- SbTeTh [P4/nmm]: anisotropic Eliashberg theory in PBEsol anisotropic Eliashberg Tc 0.0 K